DFT results

## Ba$_2$CaB$_6$O$_{12}$ (space group R$\bar{3}$), (0001) facet
r²SCAN+rVV10 results
surface formation energy: 0.6 J m-2

## NaMn3V4O12 (space group Im-3), (321) surface
DFT (r2SCAN) results
surface formation energy: 1.2 J m-2

## MgCdTe$_2$ (space group P$\bar{4}$m2), (2 1 0) facet
DFT (r2SCAN) results
surface formation energy: 0.4 J m-2

## Gd$_3$Ni$_8$Sn$_4$ (space group P6$_3$mc), (10$\bar{1}$1) facet
DFT (r2SCAN) results
surface formation energy: 1.4 J m-2

## MgIn$_2$SnN$_4$ (space group I$\bar{4}$2m), (1 1 1) facet
DFT (r2SCAN) results
remark: may be polar
surface formation energy: 2.0 J m-2

## Zr$_3$Mn$_2$Ga$_6$ (space group Pmmn), (0 1 1) facet
DFT (r2SCAN) results
surface formation energy: 1.5 J m-2

## NaIn$_8$ (space group I4/mmm), (3 0 1) facet
DFT (r2SCAN) results
surface formation energy: 0.3 J m-2

## ZnAlON (space group Pmc2$_1$), (1 2 0) facet
DFT (r2SCAN) results
surface formation energy: 1.9 J m-2

## Sr3CdS4 (space group Pmmm), (010) surface
DFT (r2SCAN) results
surface formation energy: 0.4 J m-2

## Mn$_5$Ga$_3$ (space group Cmmm), (0 0 1) facet
DFT (r2SCAN) results
surface formation energy: 1.4 J m-2

## monoclinic scandium oxyfluoride, (1 0 0) facet
DFT (r2SCAN) results
surface formation energy: 0.9 J m-2

## BaMn$_2$Ge$_2$ (space group I4/mmm), (1 0 5) facet
DFT (r2SCAN) results
surface formation energy: 0.9 J m-2

## Pb$_4$Hf$_3$TeO$_{13}$ (space group R3m), (11$\bar{2}$0) facet
DFT (r2SCAN) results
surface formation energy: 1.2 J m-2

## Ti$_4$N (space group C2/m), (0 0 1) facet
DFT (r2SCAN) results
surface formation energy: 2.5 J m-2

## Au$_2$BrCl$_3$ (space group P$\bar{1}$), (0 1 $\bar{2}$) facet
r²SCAN+rVV10 results
surface formation energy: 0.2 J m-2

## Y$_3$AlN$_2$ (space group P6$_3$/mmc), (0001) facet
DFT (r2SCAN) results
surface formation energy: 1.6 J m-2

## V4AlC3 MAX phase (space group P63/mmc), (10-11) surface
DFT (r2SCAN) results
surface formation energy: 2.4 J m-2

## L12 Ni$_3$Cu, (2 2 1) facet
DFT (r2SCAN) results
surface formation energy: 2.2 J m-2

## Sc$_6$FeAs$_2$ (space group P$\bar{6}$2m), (11$\bar{2}$1) facet
DFT (r2SCAN) results
surface formation energy: 1.3 J m-2

## A15 niobium-germanium, (2 2 1) facet
DFT (r2SCAN) results
surface formation energy: 2.1 J m-2

## Ca$_2$Ru$_2$O$_7$ (space group Fd$\bar{3}$m), (3 1 1) facet
DFT (r2SCAN) results
remark: may be polar
surface formation energy: 1.5 J m-2

## BaLa$_2$Ta$_2$N$_6$ (space group I4/mmm), (1 0 1) facet
DFT (r2SCAN) results
surface formation energy: 1.1 J m-2

## Pb$_3$Zr$_2$TiO$_9$ (space group P3m1), (10$\bar{1}$0) facet
DFT (r2SCAN) results
surface formation energy: 0.9 J m-2

## cubic barium fluoride, (3 3 1) facet
DFT (r2SCAN) results
surface formation energy: 0.5 J m-2
observed: BaF2 (Fm-3m): surface energy 0.28 J/m² (single crystal, solid-vapour)